Calculated properties

Within hybrid DFT (HSE06), a (110)-oriented surface of Sn₄NiLa₂ (Amm2) (6.4 Å film) is found to have a density of states N(E) averaged over approximately E_F ± 0.2 eV of 0.234 states/eV per atom.
Ni₂CoMo₂Si₄ (P3̄m1) was studied in optB88-vdW, where its density of states N(E) averaged over approximately E_F ± 0.2 eV equals 1.011 states/eV per atom.
A (100)-oriented surface of RuZr₂Ge₂ (P4/mbm) (6.4 Å film) was studied in DFT (r2SCAN), where its density of states N(E) averaged over approximately E_F ± 0.2 eV equals 0.678 states/eV per atom.
A (101) film of TaAs2 (about 10 Å thick, with Si for the outermost As) was studied in DFT (r2SCAN), where its density of states N(E) averaged over approximately E_F ± 0.2 eV equals 0.381 states/eV per atom.
Within hybrid DFT (HSE06), a (100)-oriented surface of Zn₂Rh₂Sr (I4/mmm) (6.4 Å film) is found to have a density of states N(E) averaged over approximately E_F ± 0.2 eV of 0.410 states/eV per atom.
Within DFT (PBEsol), a (001)-oriented slab of ZnSr (about 12 Å thick, with Si for the outermost Zn) (remark: doubtful: the cells may differ in a second way, such as a distortion that only some of them made, so their differences needn't come from the stated change) is found to have a density of states N(E) averaged over approximately E_F ± 0.2 eV of 0.824 states/eV per atom.
Within vdW-DF3-opt1, Ti4InGeN2 (P-6m2) is found to have a density of states N(E) averaged over approximately E_F ± 0.2 eV of 0.552 states/eV per atom.
Within HISS, Ti2TaGe6 (C222) is found to have a density of states N(E) averaged over approximately E_F ± 0.2 eV of 0.252 states/eV per atom.
The (010) surface of TaCo (Cmcm) (12.4 Å film) was studied in r2SCAN+rVV10, where its density of states N(E) averaged over approximately E_F ± 0.2 eV equals 1.035 states/eV per atom.
Within DFT (PBEsol), Au₂La₃Si₄ (C2/m) is found to have a density of states N(E) averaged over approximately E_F ± 0.2 eV of 0.489 states/eV per atom.
The (110) surface of VW2Cr3 (P4/mmm) (8.4 Å film) was studied in HISS, where its density of states N(E) averaged over approximately E_F ± 0.2 eV equals 0.514 states/eV per atom.
A (001)-oriented surface of MoW₂Nb₈ (C2/m) (12.2 Å film) was studied in DFT (PBEsol), where its density of states N(E) averaged over approximately E_F ± 0.2 eV equals 0.967 states/eV per atom.
Within hybrid DFT (HSE06), a (100)-oriented surface of Zn₂Pd₂Zr (P4/mbm) (11.0 Å film) is found to have a density of states N(E) averaged over approximately E_F ± 0.2 eV of 0.552 states/eV per atom.
Within DFT (r2SCAN), a (100)-oriented slab of Co₂IrHf₂ (about 10 Å thick (on the ordered crystal's own axes)) is found to have a density of states N(E) averaged over approximately E_F ± 0.2 eV of 0.792 states/eV per atom, a spin polarization around the Fermi energy of -10.71 % and a largest local spin magnetic moment μ_spin of 1.916 Bohr magnetons.
Within hybrid DFT (HSE06), a (112̄0)-oriented surface of In₃Ni₂ (P3̄m1) (6.5 Å film) is found to have a density of states N(E) averaged over approximately E_F ± 0.2 eV of 0.362 states/eV per atom.
SnCuAuAg (P2₁/m) was studied in DFT (PBEsol), where its density of states N(E) averaged over approximately E_F ± 0.2 eV equals 0.284 states/eV per atom, its isotropic shear modulus μ (Hill approximation) equals 21.71 GPa, its isotropic Young's modulus in the Voigt–Reuss–Hill (VRH) scheme equals 61.05 GPa, its Voigt-Reuss-Hill Poisson ratio ν_VRH equals 0.406, its polycrystalline P-wave velocity equals 3.396 km s⁻¹ and its transverse wave speed c_T in a polycrystalline solid equals 1.352 km s⁻¹.
Within hybrid DFT (HSE06), a (101)-oriented surface of In₂Rh (I4/mcm) (10.7 Å film) (remark: doubtful) is found to have a density of states N(E) averaged over approximately E_F ± 0.2 eV of 0.303 states/eV per atom.
The (10-10) surface of HfMoAs (P-62m) (18.3 Å film) was studied in hybrid DFT (HSE06), where its density of states N(E) averaged over approximately E_F ± 0.2 eV equals 0.347 states/eV per atom.
CuCo₂Sc₄ (R3̄m) was studied in DFT (PBEsol), where its density of states N(E) averaged over approximately E_F ± 0.2 eV equals 0.709 states/eV per atom, its isotropic shear modulus μ (Hill approximation) equals 34.15 GPa, its isotropic Young's modulus in the Voigt–Reuss–Hill (VRH) scheme equals 91.86 GPa, its elastic stiffness coefficient c11 equals 139.7 GPa, its elastic stiffness coefficient c12 equals 80.96 GPa and its elastic stiffness coefficient c13 equals 78.44 GPa.
RuY₃Ba (Pmma) was studied in r2SCAN+SOC, where its density of states N(E) averaged over approximately E_F ± 0.2 eV equals 0.865 states/eV per atom.
Within DFT-LDA, the (10-10) surface of Mn2Ge (P63/mmc) (3.6 Å film) is found to have a density of states N(E) averaged over approximately E_F ± 0.2 eV of 1.111 states/eV per atom, a spin polarization around the Fermi energy of -51.62 % and a largest local spin magnetic moment μ_spin of 3.650 Bohr magnetons.
Pt₂GdGe₂ (P4/nmm) was studied in DFT (r2SCAN), where its density of states N(E) averaged over approximately E_F ± 0.2 eV equals 0.469 states/eV per atom, its spin polarization around the Fermi energy equals 1.84 % and its largest local spin magnetic moment μ_spin equals 7.157 Bohr magnetons.
A (112̄0)-oriented surface of AlAuHf (P6̄m2) (11.0 Å film) was studied in hybrid DFT (HSE06), where its density of states N(E) averaged over approximately E_F ± 0.2 eV equals 0.488 states/eV per atom.
A (100)-oriented surface of Al₃Pd (Pnma) (13.4 Å film) was studied in BEEF-vdW (remark: doubtful), where its density of states N(E) averaged over approximately E_F ± 0.2 eV equals 0.349 states/eV per atom.